Computed values

r2SCAN+rVV10 gives a polar o-phase (Pca21) HfO2 (111) film with 5 layers of metal ions and vacuum on both sides (c-axis polarization, 45 Å² cell, 1 H2O added to each surface, 1 H⁺ relocated from the positively poled to the negatively poled surface) (remark: not checked against measurements) a cation interlayer distance d_1,2, counted from the positive polar face of 2.950 Å, a cation interlayer distance d_2,3, counted from the positive polar face of 2.933 Å, a cation interlayer distance d_3,4, counted from the positive polar face of 2.938 Å and a cation interlayer distance d_4,5, counted from the positive polar face of 2.934 Å.
r2SCAN+rVV10 predicts that a slab model of the monoclinic ZrO2 (110) surface (P21/c, free-standing, 8 cation layers) (adsorbate: O as peroxide, atoms added per face per cell: 1, cell area: 39 Å²) (remark: not checked against measurements) has a cation layer 1–2 spacing (surface layer = 1, avg. of both sides) of 1.246 Å, a cation layer 2–3 spacing (surface layer = 1, avg. of both sides) of 2.278 Å, a cation layer 3–4 spacing (surface layer = 1, avg. of both sides) of 1.450 Å and a cation layer 4–5 spacing (surface layer = 1, avg. of both sides) of 2.180 Å.